First-principles data

## K₂Sc₂TiS₆ (potassium scandium titanium sulfide) in #12
r2SCAN shifted to the HSE06 gap results
theoretical absorption edge offset above E_g: 0.36 eV
photon energy hν at the 10 per micron onset of direct absorption: 2.40 eV
direct contribution to the absorption coefficient at 589 nm: 0.00 per μm
photovoltaic efficiency limit of a 0.5 μm film from direct optical transitions: 13.6 %

## K₂Sn₂Se₅ (potassium tin selenide) in #15
r2SCAN+rVV10 shifted to the HSE06 gap results
theoretical absorption edge offset above E_g: 0.29 eV
photon energy hν at the 10 per micron onset of direct absorption: 2.40 eV
direct contribution to the absorption coefficient at 589 nm: 3.2 per μm
photovoltaic efficiency limit of a 0.5 μm film from direct optical transitions: 20.6 %

## CsSbSe₂ in #14
r2SCAN+rVV10 shifted to the HSE06 gap results
theoretical absorption edge offset above E_g: 0.30 eV
photon energy hν at the 10 per micron onset of direct absorption: 2.60 eV
direct contribution to the absorption coefficient at 589 nm: 0.00 per μm
photovoltaic efficiency limit of a 0.5 μm film from direct optical transitions: 15.2 %

## Na₂VCl₆ (sodium vanadium chloride) in #14
r2SCAN+U shifted to the HSE06 gap results
theoretical absorption edge offset above E_g: 0.05 eV
photon energy hν at the 10 per micron onset of direct absorption: 3.03 eV
direct contribution to the absorption coefficient at 589 nm: 0.00 per μm
photovoltaic efficiency limit of a 0.5 μm film from direct optical transitions: 11.1 %

## RbSnAs (rubidium tin arsenide) in #156
r2SCAN+rVV10 shifted to the HSE06 gap results
theoretical absorption edge offset above E_g: 0.16 eV
photon energy hν at the 10 per micron onset of direct absorption: 1.86 eV
direct contribution to the absorption coefficient at 589 nm: 15 per μm
photovoltaic efficiency limit of a 0.5 μm film from direct optical transitions: 20.3 %

## BaSrBiAt in R3m
r2SCAN+rVV10 shifted to the HSE06 gap results
theoretical absorption edge offset above E_g: 0.09 eV
photon energy hν at the 10 per micron onset of direct absorption: 1.89 eV
direct contribution to the absorption coefficient at 589 nm: 15 per μm
photovoltaic efficiency limit of a 0.5 μm film from direct optical transitions: 30.4 %

## Rb₂K₂ZnBi₂ intermetallic in #166
r2SCAN+rVV10 shifted to the HSE06 gap results
theoretical absorption edge offset above E_g: 0.60 eV
photon energy hν at the 10 per micron onset of direct absorption: 2.25 eV
direct contribution to the absorption coefficient at 589 nm: 7.2 per μm
photovoltaic efficiency limit of a 0.5 μm film from direct optical transitions: 18.1 %

## Sr₃Ce₂HfAs₆ (strontium cerium hafnium arsenide) in #12
r2SCAN+rVV10 shifted to the HSE06 gap results
theoretical absorption edge offset above E_g: 0.56 eV
photon energy hν at the 10 per micron onset of direct absorption: 1.37 eV
direct contribution to the absorption coefficient at 589 nm: 46 per μm
photovoltaic efficiency limit of a 0.5 μm film from direct optical transitions: 14.7 %

## La3GeS6 in Cmc21
r2SCAN+rVV10 shifted to the HSE06 gap results
theoretical absorption edge offset above E_g: 0.21 eV
photon energy hν at the 10 per micron onset of direct absorption: 0.80 eV
direct contribution to the absorption coefficient at 589 nm: 5.0 per μm
photovoltaic efficiency limit of a 0.5 μm film from direct optical transitions: 9.5 %

## AsCaP in #9
r2SCAN shifted to the HSE06 gap results
theoretical absorption edge offset above E_g: 0.24 eV
photon energy hν at the 10 per micron onset of direct absorption: 1.82 eV
direct contribution to the absorption coefficient at 589 nm: 14 per μm
photovoltaic efficiency limit of a 0.5 μm film from direct optical transitions: 24.5 %

## Ba₂SrSb₂ (barium strontium antimonide) in #164
r2SCAN+rVV10 shifted to the HSE06 gap results
theoretical absorption edge offset above E_g: 0.45 eV
photon energy hν at the 10 per micron onset of direct absorption: 1.55 eV
direct contribution to the absorption coefficient at 589 nm: 15 per μm
photovoltaic efficiency limit of a 0.5 μm film from direct optical transitions: 16.7 %

## NSe₂ in #1
r2SCAN+rVV10 shifted to the HSE06 gap results
theoretical absorption edge offset above E_g: 0.06 eV
photon energy hν at the 10 per micron onset of direct absorption: 2.77 eV
photovoltaic efficiency limit of a 0.5 μm film from direct optical transitions: 26.2 %

## CaSn₂O₃ (calcium tin oxide) in #62
r2SCAN+rVV10 shifted to the HSE06 gap results
theoretical absorption edge offset above E_g: 0.40 eV
photon energy hν at the 10 per micron onset of direct absorption: 2.98 eV
direct contribution to the absorption coefficient at 589 nm: 0.00 per μm
photovoltaic efficiency limit of a 0.5 μm film from direct optical transitions: 12.3 %

## CaNi₂O₄ (calcium nickel oxide) in #2
r2SCAN+U shifted to the HSE06 gap results
theoretical absorption edge offset above E_g: 0.36 eV
photon energy hν at the 10 per micron onset of direct absorption: 3.67 eV
direct contribution to the absorption coefficient at 589 nm: 0.00 per μm
photovoltaic efficiency limit of a 0.5 μm film from direct optical transitions: 7.3 %

## Na2PrHoSe4 in P2/m
r2SCAN+rVV10 shifted to the HSE06 gap results
remark: 4f levels left out
theoretical absorption edge offset above E_g: 0.71 eV
photon energy hν at the 10 per micron onset of direct absorption: 3.40 eV
direct contribution to the absorption coefficient at 589 nm: 0.00 per μm
photovoltaic efficiency limit of a 0.5 μm film from direct optical transitions: 3.9 %

## Hg3S2 in Fdd2
r2SCAN+rVV10 shifted to the HSE06 gap results
theoretical absorption edge offset above E_g: 0.14 eV
photon energy hν at the 10 per micron onset of direct absorption: 2.70 eV
direct contribution to the absorption coefficient at 589 nm: 0.63 per μm
photovoltaic efficiency limit of a 0.5 μm film from direct optical transitions: 18.2 %

## Cs₂GdYTe₄ (cesium gadolinium yttrium telluride) in #164
r2SCAN+rVV10 shifted to the HSE06 gap results
theoretical absorption edge offset above E_g: 0.54 eV
photon energy hν at the 10 per micron onset of direct absorption: 2.82 eV
direct contribution to the absorption coefficient at 589 nm: 0.19 per μm
photovoltaic efficiency limit of a 0.5 μm film from direct optical transitions: 12.5 %

## Mo₂Se₄Te₂W in #156
r2SCAN+rVV10 shifted to the HSE06 gap results
theoretical absorption edge offset above E_g: 0.67 eV
photon energy hν at the 10 per micron onset of direct absorption: 1.68 eV
direct contribution to the absorption coefficient at 589 nm: 28 per μm
photovoltaic efficiency limit of a 0.5 μm film from direct optical transitions: 15.7 %

## ClK₅O₂ in #140
r2SCAN shifted to the HSE06 gap results
theoretical absorption edge offset above E_g: 0.03 eV
photon energy hν at the 10 per micron onset of direct absorption: 3.39 eV
direct contribution to the absorption coefficient at 589 nm: 0.00 per μm
photovoltaic efficiency limit of a 0.5 μm film from direct optical transitions: 15.3 %

## Cu2MoO4 in Fddd
r2SCAN shifted to the HSE06 gap results
theoretical absorption edge offset above E_g: 0.17 eV
photon energy hν at the 10 per micron onset of direct absorption: 2.61 eV
direct contribution to the absorption coefficient at 589 nm: 0.00 per μm
photovoltaic efficiency limit of a 0.5 μm film from direct optical transitions: 16.6 %

## C11H9ClCuN9 in P21/m
r2SCAN+rVV10 shifted to the HSE06 gap results
theoretical absorption edge offset above E_g: 0.05 eV
photon energy hν at the 10 per micron onset of direct absorption: 0.44 eV
direct contribution to the absorption coefficient at 589 nm: 2.9 per μm
photovoltaic efficiency limit of a 0.5 μm film from direct optical transitions: 6.7 %

## Cs2TeI4Br2 in I4/mmm
r2SCAN+rVV10 shifted to the HSE06 gap results
theoretical absorption edge offset above E_g: 0.44 eV
photon energy hν at the 10 per micron onset of direct absorption: 2.36 eV
direct contribution to the absorption coefficient at 589 nm: 0.00 per μm
photovoltaic efficiency limit of a 0.5 μm film from direct optical transitions: 12.8 %

## F₂FeLi₃O₈P₂V in #2
r2SCAN+U shifted to the HSE06 gap results
theoretical absorption edge offset above E_g: 1.18 eV
photon energy hν at the 10 per micron onset of direct absorption: 5.87 eV
direct contribution to the absorption coefficient at 589 nm: 0.074 per μm
photovoltaic efficiency limit of a 0.5 μm film from direct optical transitions: 2.8 %

## Br₆ISeTa₃ in #156
r2SCAN+rVV10 shifted to the HSE06 gap results
theoretical absorption edge offset above E_g: 0.00 eV
photon energy hν at the 10 per micron onset of direct absorption: 1.88 eV
direct contribution to the absorption coefficient at 589 nm: 3.7 per μm
photovoltaic efficiency limit of a 0.5 μm film from direct optical transitions: 29.6 %

## Rb2TaNiS4 in Fddd
r2SCAN+rVV10 shifted to the HSE06 gap results
theoretical absorption edge offset above E_g: 0.00 eV
photon energy hν at the 10 per micron onset of direct absorption: 2.57 eV
direct contribution to the absorption coefficient at 589 nm: 0.00 per μm
photovoltaic efficiency limit of a 0.5 μm film from direct optical transitions: 7.9 %

## ZnSe in P63mc
r2SCAN shifted to the HSE06 gap results
theoretical absorption edge offset above E_g: 0.03 eV
photon energy hν at the 10 per micron onset of direct absorption: 3.76 eV
direct contribution to the absorption coefficient at 589 nm: 0.00 per μm
photovoltaic efficiency limit of a 0.5 μm film from direct optical transitions: 12.9 %

## AsBaS₂ in #5
r2SCAN+rVV10 shifted to the HSE06 gap results
theoretical absorption edge offset above E_g: 0.49 eV
photon energy hν at the 10 per micron onset of direct absorption: 2.85 eV
direct contribution to the absorption coefficient at 589 nm: 0.00 per μm
photovoltaic efficiency limit of a 0.5 μm film from direct optical transitions: 8.2 %

## ordered Hg₀.₅Zn₀.₅Te in #31
r2SCAN+rVV10 shifted to the HSE06 gap results
theoretical absorption edge offset above E_g: 0.19 eV
photon energy hν at the 10 per micron onset of direct absorption: 2.35 eV
direct contribution to the absorption coefficient at 589 nm: 7.8 per μm
photovoltaic efficiency limit of a 0.5 μm film from direct optical transitions: 26.4 %

## BiBrCdS₂ in #12
r2SCAN shifted to the HSE06 gap + SOC results
theoretical absorption edge offset above E_g: 0.27 eV
photon energy hν at the 10 per micron onset of direct absorption: 2.68 eV
direct contribution to the absorption coefficient at 589 nm: 0.00 per μm
photovoltaic efficiency limit of a 0.5 μm film from direct optical transitions: 13.6 %

## Bi₃I₂O₄Tl in #38
r2SCAN shifted to the HSE06 gap + SOC results
theoretical absorption edge offset above E_g: 0.23 eV
photon energy hν at the 10 per micron onset of direct absorption: 2.52 eV
direct contribution to the absorption coefficient at 589 nm: 0.00 per μm
photovoltaic efficiency limit of a 0.5 μm film from direct optical transitions: 17.0 %

## F₁₂Na₆P in #2
r2SCAN shifted to the HSE06 gap results
theoretical absorption edge offset above E_g: 0.01 eV
photon energy hν at the 10 per micron onset of direct absorption: 2.38 eV
direct contribution to the absorption coefficient at 589 nm: 0.00 per μm
photovoltaic efficiency limit of a 0.5 μm film from direct optical transitions: 14.8 %

## TlAgScCl₆ (thallium silver scandium chloride) in #5
r2SCAN+rVV10 shifted to the HSE06 gap results
theoretical absorption edge offset above E_g: 0.07 eV
photon energy hν at the 10 per micron onset of direct absorption: 1.18 eV
direct contribution to the absorption coefficient at 589 nm: 3.5 per μm
photovoltaic efficiency limit of a 0.5 μm film from direct optical transitions: 30.5 %